Computed values

[DFT-HSE06] Ca4Sb2Te [I-42d]: theoretical Eg^dir = 2.10 eV, theoretical band gap including spin-orbit coupling = 1.68 eV
[DFT-HSE06] CoNbO8Sr4 [Cmmm]: theoretical Eg^dir = 3.74 eV
[DFT-HSE06] O8Sr2Ti3 [C2/m]: theoretical Eg^dir = 4.67 eV
[DFT-HSE06] InSbSe [P-3m1]: theoretical Eg^dir = 0.43 eV, theoretical band gap including spin-orbit coupling = 0.31 eV